With r2SCAN, we obtain for monoclinic Ag3P11 (Cm, monoclinic) a bulk elastic modulus of 59 GPa.

With HSE06, we obtain for cubic Ba24W7SeO48 (Fm-3m, cubic) a calculated VBM–CBM gap of 4.14 eV.

With PBEsol, we obtain for a triclinic Zr7N8(-212) slab (P-1, triclinic) a workfunction of 2.57 eV.

Calculations on tetragonal Fe3Pd4Cu (P4/mmm, tetragonal) with r2SCAN yield a shear modulus of elasticity of 65 GPa and an E of 174 GPa.

With r2SCAN, we obtain for orthorhombic Y2W3Ge4 (Pnma, orthorhombic) a magnetization M of 0.00 μ_B/atom.

Calculations on a monoclinic BaTeO3(001) slab (P2_1/m, monoclinic) with r2SCAN yield an ionization energy of 5.34 eV.

With r2SCAN+rVV10, we obtain for hexagonal BaRhAs (P6_3/mmc, hexagonal) a magnetization M of 0.00 μ_B/atom.

With r2SCAN, we obtain for the (110) surface of BaGa4O7 (C2/c) a surface energy of 1.07 J/m².

Calculations on orthorhombic Ag5SiO4 (Pnnm, orthorhombic) with r2SCANh yield a formation energy per atom of -1.01 eV/atom.

Calculations on NaUCl6 (P-31c) with r2SCAN+rVV10 yield an energy of exfoliation of 9.5 meV/Å².

With r2SCAN+rVV10, we obtain for monoclinic FeNbO4 (C2/m, monoclinic) a magnetization M of 0.00 μ_B/atom.

With r2SCAN, we obtain for orthorhombic YPdAg (Cmcm, orthorhombic) a formation energy per atom of -0.64 eV/atom.